Simulation summary

We ran DFT (LDA) on GeC<sub>3</sub>O<sub>8</sub> in #5 (uniaxial [100] strain of +1%) and found that its hole effective mass m<sub>h</sub>* harmonically averaged over directions is 1.957 m0.